DFT results

CH3CCH adsorbed on the Rh(111) surface by rev-vdW-DF2 (remark: this method missed its lab check on binding energies) → harmonic free energy of adsorption at 10 Pa and 200 °C -1.54 eV, harmonic free energy of adsorption at 10 Pa and 300 °C -1.28 eV, harmonic free energy of adsorption at 10 Pa and 400 °C -1.02 eV
HN(CH3)2* on Si-terminated IrSi(011) (setting with b < a < c) by rev-vdW-DF2 (remark: this method missed its lab check on binding energies) → harmonic free energy of adsorption at 10 Pa and 200 °C -0.39 eV, harmonic free energy of adsorption at 10 Pa and 300 °C -0.13 eV, harmonic free energy of adsorption at 10 Pa and 400 °C 0.12 eV